{"formula": "Hf3Ti4C7", "sg": "R-3m, rhombohedral", "xc": "PET-MAD-S 1.6 (machine-learned potential)", "elastic stiffness c44 [GPa]": 182.5, "VRH Poisson's ratio": 0.189}
{"formula": "Rb2Hg2SnI4", "sg": "I4/mmm, tetragonal", "xc": "MACE-MPA-0 (machine-learned potential)", "elastic stiffness c44 [GPa]": 2.28, "VRH Poisson's ratio": 0.357, "polycrystalline P-wave velocity [km s⁻¹]": 1.895, "S-wave velocity of the polycrystalline material [km s⁻¹]": 0.894, "θ_D^el [K]": 85.45}
{"formula": "AgCu2Sn4", "sg": "R-3m", "xc": "GGA-PBEsol", "elastic stiffness c44 [GPa]": 31.58, "VRH Poisson's ratio": 0.355, "polycrystalline P-wave velocity [km s⁻¹]": 3.740, "S-wave velocity of the polycrystalline material [km s⁻¹]": 1.772, "θ_D^el [K]": 215.6}
{"formula": "ZrTiPd2", "sg": "P4/mmm, tetragonal", "xc": "SevenNet-l3i5 (machine-learned potential)", "elastic stiffness c44 [GPa]": 25.04, "VRH Poisson's ratio": 0.452}
{"formula": "Sc2RuZn2", "sg": "I4/mmm", "xc": "PET-MAD-S 1.6 (machine-learned potential)", "remark": "doubtful: it relaxed to a cell whose proportions differ from the given one's by over 8%", "elastic stiffness c44 [GPa]": 46.41, "VRH Poisson's ratio": 0.293, "polycrystalline P-wave velocity [km s⁻¹]": 4.970, "S-wave velocity of the polycrystalline material [km s⁻¹]": 2.687, "θ_D^el [K]": 349.1}
{"formula": "InGaTe", "sg": "P3m1, trigonal", "xc": "MACE-MPA-0 (machine-learned potential)", "elastic stiffness c44 [GPa]": 27.25, "VRH Poisson's ratio": 0.219, "polycrystalline P-wave velocity [km s⁻¹]": 2.855, "S-wave velocity of the polycrystalline material [km s⁻¹]": 1.712, "θ_D^el [K]": 185.4}
{"formula": "NaAgGaAlO4", "sg": "I-4, tetragonal", "xc": "GGA-PBEsol", "elastic stiffness c44 [GPa]": 51.26, "ω_max(Γ) of the simulation cell [cm⁻¹]": 751.2, "VRH Poisson's ratio": 0.351, "polycrystalline P-wave velocity [km s⁻¹]": 5.544, "S-wave velocity of the polycrystalline material [km s⁻¹]": 2.656, "θ_D^el [K]": 379.9}
{"formula": "CaIrPtSi2", "sg": "P4/nmm", "xc": "PET-OMAD-S (machine-learned potential)", "elastic stiffness c44 [GPa]": 53.97, "VRH Poisson's ratio": 0.326, "polycrystalline P-wave velocity [km s⁻¹]": 4.817, "S-wave velocity of the polycrystalline material [km s⁻¹]": 2.449, "θ_D^el [K]": 319.6}
{"formula": "MgScIr2Ga2", "sg": "P-3m1, trigonal", "xc": "PET-OMat-S (machine-learned potential)", "elastic stiffness c44 [GPa]": 56.44, "VRH Poisson's ratio": 0.308, "polycrystalline P-wave velocity [km s⁻¹]": 4.296, "S-wave velocity of the polycrystalline material [km s⁻¹]": 2.263, "θ_D^el [K]": 298.9}
{"formula": "MgLuNO", "sg": "P4/mmm, tetragonal", "xc": "HISS", "elastic stiffness c44 [GPa]": 147.1, "VRH Poisson's ratio": 0.190, "polycrystalline P-wave velocity [km s⁻¹]": 6.724, "S-wave velocity of the polycrystalline material [km s⁻¹]": 4.159, "θ_D^el [K]": 599.0}
{"formula": "Ge4C", "sg": "R-3m, rhombohedral", "xc": "PET-MAD-S 1.6 (machine-learned potential)", "elastic stiffness c44 [GPa]": 44.27, "VRH Poisson's ratio": 0.251, "Vickers hardness H_V from an empirical formula [GPa]": 7.663, "polycrystalline P-wave velocity [km s⁻¹]": 5.276, "S-wave velocity of the polycrystalline material [km s⁻¹]": 3.041, "θ_D^el [K]": 381.4}
{"formula": "NiAuAgIn2", "sg": "P3m1, trigonal", "xc": "MACE-MPA-0 (machine-learned potential)", "elastic stiffness c44 [GPa]": 24.10, "VRH Poisson's ratio": 0.377, "polycrystalline P-wave velocity [km s⁻¹]": 3.219, "S-wave velocity of the polycrystalline material [km s⁻¹]": 1.430, "θ_D^el [K]": 177.6}